Calculated properties

rev-vdW-DF2 run on CdMnCl4 (space group C2/m) finished: energy of formation = -1.2 eV/atom
PET-OMAD-S (machine-learned potential) run on Ta4Nb2AsPC4 (space group Cm) finished: energy of formation = -0.2 eV/atom
DFT (PBEsol) run on Pd4Se (space group P-42_1c) finished: energy of formation = -0.2 eV/atom
rev-vdW-DF2 run on CrSbS3 (space group P3m1), sheet, 1 layer finished: energy of formation = -0.3 eV/atom
rVV10 run on SnSb2Te4 (space group R-3m) finished: energy of formation = -0.2 eV/atom; vs lab value: formation enthalpy -140.4 kJ/mol (298 K, EMF)
MACE-MPA-0 (machine-learned potential) run on In4AlGaSb6 (space group Pm) finished: energy of formation = -0.1 eV/atom
MACE-MPA-0 (machine-learned potential) run on CuSn3O4 (space group Pmm2), 2D sheet, 1L nanosheet (remark: doubtful: it includes the strain energy of another functional's geometry) finished: energy of formation = -1.2 eV/atom
MACE-MPA-0 (machine-learned potential) run on MnFePdNi5 (space group Amm2) finished: energy of formation = -0.1 eV/atom
DFT-LDA run on TiSn3S4Te4 (space group R3m) finished: energy of formation = -0.5 eV/atom
TPSS run on HfZr3O8 (space group P1) (remark: doubtful: it includes the strain energy of another functional's geometry) finished: energy of formation = -3.5 eV/atom
r2SCAN meta-GGA run on HfZr2TiSO7 (space group C2) (remark: doubtful: it includes the strain energy of another functional's geometry) finished: energy of formation = -3.3 eV/atom
r2SCAN+D3(BJ) run on Sn3SSe5 (space group Cm) finished: energy of formation = -0.5 eV/atom